First-principles data

1. BaIrGe3 (space group I4mm, #107), after r2SCAN structural relaxation: LAK + Boltzmann transport with a constant mean free path (remark: the same calculation in r2SCAN missed its lab check; the mean Hall coefficient's sign depends on the scattering that is assumed) ordinary Hall effect (OHE) coefficient in a weak a-axis magnetic field at 295 K (negative for electrons) -1.27 ×10⁻¹⁰ m³/C, low-field ordinary Hall coefficient R_H at 295 K for B ∥ c 2.26 ×10⁻¹⁰ m³/C, orientation-averaged normal Hall coefficient at 295 K (low field, negative for n-type conduction) -0.096 ×10⁻¹⁰ m³/C
2. C14 Laves phase CaCd2, after r2SCAN structural relaxation: r2SCAN + spin-orbit coupling + Boltzmann transport with a constant mean free path (remark: the same calculation in r2SCAN missed its lab check) ordinary Hall effect (OHE) coefficient in a weak a-axis magnetic field at 295 K (negative for electrons) 11.7 ×10⁻¹⁰ m³/C, low-field ordinary Hall coefficient R_H at 295 K for B ∥ c 2.25 ×10⁻¹⁰ m³/C, orientation-averaged normal Hall coefficient at 295 K (low field, negative for n-type conduction) 8.55 ×10⁻¹⁰ m³/C
3. Nb2AlC MAX phase (space group P6_3/mmc, #194), after r2SCAN structural relaxation: PBEsol + Boltzmann transport with a constant mean free path (remark: the same calculation in r2SCAN missed its lab check; so anisotropic that a polycrystal's value can lie far from the mean) ordinary Hall effect (OHE) coefficient in a weak a-axis magnetic field at 295 K (negative for electrons) -2.23 ×10⁻¹⁰ m³/C, low-field ordinary Hall coefficient R_H at 295 K for B ∥ c -0.805 ×10⁻¹⁰ m³/C, orientation-averaged normal Hall coefficient at 295 K (low field, negative for n-type conduction) -1.76 ×10⁻¹⁰ m³/C
4. Ti3O (space group P312), r2SCAN structure: PBEsol + Boltzmann transport with a constant relaxation time (remark: the same calculation in r2SCAN missed its lab check on Hall coefficients for a constant mean free path; a component's sign depends on the scattering that is assumed) ordinary Hall effect (OHE) coefficient in a weak a-axis magnetic field at 295 K (negative for electrons) -9.39 ×10⁻¹⁰ m³/C, low-field ordinary Hall coefficient R_H at 295 K for B ∥ c 1.89 ×10⁻¹⁰ m³/C, orientation-averaged normal Hall coefficient at 295 K (low field, negative for n-type conduction) -5.63 ×10⁻¹⁰ m³/C
5. Ru, after r2SCAN structural relaxation: PBEsol + Boltzmann transport with a constant relaxation time (remark: the same calculation in r2SCAN missed its lab check on Hall coefficients for a constant mean free path) ordinary Hall effect (OHE) coefficient in a weak a-axis magnetic field at 295 K (negative for electrons) 0.936 ×10⁻¹⁰ m³/C, low-field ordinary Hall coefficient R_H at 295 K for B ∥ c 0.808 ×10⁻¹⁰ m³/C, orientation-averaged normal Hall coefficient at 295 K (low field, negative for n-type conduction) 0.894 ×10⁻¹⁰ m³/C
6. NiBi3 (space group Pnma, #62), r2SCAN cell and atomic positions, with c > a > b: r2SCAN + Boltzmann transport with a constant mean free path (remark: this method missed its lab check; without dispersion, so weakly bound layers or chains may lie too far apart; a component's sign depends on the scattering that is assumed; so anisotropic that a polycrystal's value can lie far from the mean) ordinary Hall effect (OHE) coefficient in a weak a-axis magnetic field at 295 K (negative for electrons) 2.74 ×10⁻¹⁰ m³/C, low-field ordinary Hall constant at 295 K for a field applied along the b direction (positive if hole-like) 5.36 ×10⁻¹⁰ m³/C, low-field ordinary Hall coefficient R_H at 295 K for B ∥ c 4.31 ×10⁻¹⁰ m³/C, orientation-averaged normal Hall coefficient at 295 K (low field, negative for n-type conduction) 4.13 ×10⁻¹⁰ m³/C
7. epsilon-ZrH2 (space group I4/mmm): r2SCAN + Boltzmann transport with electron-phonon scattering (remark: this method missed its lab check on Hall coefficients for a constant mean free path) ordinary Hall effect (OHE) coefficient in a weak a-axis magnetic field at 295 K (negative for electrons) -5.62 ×10⁻¹⁰ m³/C, low-field ordinary Hall coefficient R_H at 295 K for B ∥ c -12.9 ×10⁻¹⁰ m³/C, orientation-averaged normal Hall coefficient at 295 K (low field, negative for n-type conduction) -8.04 ×10⁻¹⁰ m³/C, phonon-limited Hall mobility at 295 K from direction-averaged transport coefficients 54 cm²/(V s)
8. MoSi2-type Ti2Zn, after r2SCAN structural relaxation: LAK + Boltzmann transport with a constant relaxation time (remark: the same calculation in r2SCAN missed its lab check on Hall coefficients for a constant mean free path) ordinary Hall effect (OHE) coefficient in a weak a-axis magnetic field at 295 K (negative for electrons) -1.03 ×10⁻¹⁰ m³/C, low-field ordinary Hall coefficient R_H at 295 K for B ∥ c -0.560 ×10⁻¹⁰ m³/C, orientation-averaged normal Hall coefficient at 295 K (low field, negative for n-type conduction) -0.873 ×10⁻¹⁰ m³/C